DFT results

Task: estimate the DFT (r2SCAN) result for Al$_3$Co$_2$Ni [#139].
Answer: density ρ 6.161 g/cm3, average nearest-neighbour interatomic distance 2.460 Å, lattice parameter a 4.023 Å, cell parameter along the c axis 17.16 Å and average distance from the Ni site to its 8 nearest neighbors 2.476 Å

Task: estimate the DFT (PBEsol) result for PtIr$_3$Nb$_4$ [#10] (at a pressure of 7.5 GPa).
Answer: cell volume per atom 15 A^3/atom

Q: What does PET-MAD-S 1.6 (machine-learned potential) give for Sn$_3$Sc$_2$ [#71]?
A: The E$_f$ is -0.5 eV atom⁻¹.

Task: estimate the PBEsol+DMFT result for Al$_2$V$_3$C$_2$N$_3$ [#160] (-3% (10-10) biaxial strain).
Answer: maximum PM-phase persistent d-shell moment 0.544 Bohr magnetons, largest instantaneous d-electron local moment 1.834 Bohr magnetons and mass enhancement m*/m 1.439

Task: estimate the DFT (r2SCAN) result for Au2GaAl2 [Cmc21].
Answer: cell volume per atom 18 A^3/atom

Task: estimate the DFT (r2SCAN) result for Co4PtAl5 [P4/mmm] (-1.6% biaxial strain in the (001) plane).
Answer: density of states N(E) averaged over approximately E$_F$ ± 0.2 eV 0.263 states/eV per atom, total energy per atom referenced to zero strain 6.279 meV/atom and average in-plane stress (tensile positive) -5.406 GPa

Task: estimate the DFT (PBEsol) result for Sn$_4$LiCsCl$_{10}$ [#97].
Answer: m$_h$* (harmonic average over directions) 1.371 m0

Task: estimate the PET-OMAD-S (machine-learned potential) result for Ti$_3$Sr$_2$BaO$_9$ [#123] (+0.5% (100) biaxial strain).
Answer: total energy per atom referenced to zero strain 0.641 meV/atom and average in-plane stress (tensile positive) 1.699 GPa

Q: What does r²SCAN+D3(BJ) give for PF$_3$ [#40] (-1.5% (100) biaxial strain) (remark: doubtful)?
A: The m$_h$* (harmonic average over directions) is 5.179 m0.

Task: estimate the DFT (r2SCAN) result for GaAl$_3$Cd$_2$S$_8$ [#5].
Answer: calculated E$_g$ 3.3 eV

Q: What does DFT (PBEsol) give for Cd$_3$MgTe$_4$ [#215]?
A: The density ρ is 5.314 g/cm3, the average nearest-neighbour interatomic distance is 2.798 Å, the lattice parameter a is 6.483 Å and the average distance from the Cd site to its 4 nearest neighbors is 2.814 Å.

Task: estimate the SevenNet-l3i5 (machine-learned potential) result for WHfCSi [#160].
Answer: cell volume per atom 14 A^3/atom

Q: What does optPBE-vdW give for YMnFeSi2 [C2]?
A: The calculated E$_g$ is 0.0 eV.

Task: estimate the PBEsol+SOC result for Ru$_3$Ta [#221].
Answer: elastic constant C$_{44}$ 190.0 GPa, Poisson's ratio (Voigt–Reuss–Hill average) 0.293, v$_L$ (polycrystal) 5.966 km/s, isotropic aggregate V$_S$ 3.227 km/s and θ$_D$^el 441.6 K

Task: estimate the PET-OMat-S (machine-learned potential) result for Co$_9$ZrHf$_2$ [#166].
Answer: Voigt–Reuss–Hill shear modulus 75.47 GPa, VRH Young's modulus 196.4 GPa, elastic constant C$_{11}$ 270.6 GPa, elastic constant C$_{12}$ 122.2 GPa, elastic constant C$_{13}$ 101.4 GPa and elastic constant C$_{33}$ 288.4 GPa

Q: What does PET-OMat-S (machine-learned potential) give for HfTi2C2 [P3m1]?
A: The cell volume per atom is 13 A^3/atom.